Computed values

crystal  system  method  remark  result
a-HfO2 slab with 6.7 surface OH per nm²  trichloro(cyclopentadienyl)hafnium adsorbed on a full inhibitor layer of (dimethylamino)trimethylsilane (bound by SiMe3(NMe2) + H* → SiC3H9* + C2H7N; 2.5 per nm²), 1.19 nm² of surface per supercell  transition-state theory on r²SCAN+rVV10  not checked against measurements; one patch of a glass that a learned potential made; with estimated vibrations  Arrhenius activation energy of molecular desorption (250 °C) 0.64 eV; log10 of the prefactor of molecular desorption in s⁻¹ (250 °C) 17.8; log10 of the rate constant of molecular desorption in s⁻¹ (150 °C) 10.1; log10 of the rate constant of molecular desorption in s⁻¹ (250 °C) 11.6; log10 of the rate constant of molecular desorption in s⁻¹ (350 °C) 12.5
amorphous SiO2 with 4.1 OH per nm²  MoO2Cl2 adsorbed on a full inhibitor layer of pyridine (bound by pyridine → pyridine*; 2.1 per nm²), less one molecule per cell,, 1.45 nm² cell  transition-state theory on optB88-vdW//r²SCAN+rVV10  not checked against measurements; one patch of a glass that a learned potential made; the slab has a lower form; with estimated vibrations  Arrhenius activation energy of molecular desorption (400 °C) 1.06 eV; log10 of the rate constant of molecular desorption in s⁻¹ (250 °C) 7.0; log10 of the rate constant of molecular desorption in s⁻¹ (400 °C) 9.4; log10 of the rate constant of molecular desorption in s⁻¹ (550 °C) 10.8